At the LAK level, O6Pb2SnTi in R3m, #160 shows an electron effective mass of 1.10 m_e.
According to LDA (VWN), Br4InLi in Cmmm, #65 has an electron effective mass of 0.26 m_e.
When SiO2 (amorphous) is measured, the electron mass is 0.5 m_e (film, tunnelling effective mass, thermally grown thin oxide, Fowler-Nordheim tunnelling). At the LDA+U level, alpha-quartz SiO2 in P3221 shows an electron effective mass of 0.59 m_e.
At the rev-vdW-DF2 level, WMoSe2Te2 in P3m1 (-1.5% uniaxial strain along [11-20]) (remark: doubtful) shows an electron effective mass of 0.53 m_e.
At the PBEsol level, HfO2 (hafnium oxide) in P42/mnm, #136 (with the lattice vectors of TiO2) shows an electron effective mass of 0.55 m_e.
Experiment gives unstrained Nb2O5 (phase not stated) an electron mass of 3 m_e (density-of-states). According to PBEsol, Nb2O5 in Pbam (+0.5% uniaxial strain along [010]) has an electron effective mass of 0.73 m_e.
At the mBJ level, spinel magnesium gallate (-1% isotropic strain within the (001) plane) shows an electron effective mass of 0.39 m_e.
According to PBE, LiNaS2 in P63/mmc, #194 (+2.25% biaxial strain parallel to (0001), zero out-of-plane strain) has an electron effective mass of 0.40 m_e.
According to LDA, CdPO3 in R3 (+2.4% uniaxial strain along [0001]) (remark: doubtful) has an electron effective mass of 0.96 m_e.
According to LDA, Se (selenium) in P3121, #152 (-1% uniaxial deformation along [11-20]) (remark: doubtful: the gap is so narrow that the bands may be inverted) has an electron effective mass of 0.05 m_e.
According to PBEsol+U, Be2TiGeO6 in R3 (remark: doubtful) has an electron effective mass of 3.81 m_e.
At the PBEsol level, Al4AsP3 in I-42m, #121 (-0.5% isotropic strain within the (001) plane) shows an electron effective mass of 0.30 m_e.